DFT results

amorphous Al2SiO5 network, one N2 molecule, bottleneck of one cell, ring = 4 Al + 2 Si + 6 O, d(bottleneck center–nearest atom) = 1.95 Å in the unperturbed host, guest–host d_min = 2.46 Å for N···O by r2SCAN+rVV10 (remark: not checked against measurements; a learned potential made the glass; bonds of the glass change) => permeation activation energy EP (maximum along the most favorable pathway through the glass, measured from the free gas) 2.22 eV, bottleneck energy of the easiest diffusion path through the glass, relative to the most stable site 2.12 eV, ΔZPE (permeation barrier) 0.06 eV
benzene adsorbed on bare Cu(111), coverage 1.14 per nm², intact by r2SCAN+rVV10 => net charge of the adsorbed species by Bader partitioning 0.01 e, Φ(with adsorbate) − Φ(without adsorbate) -0.96 eV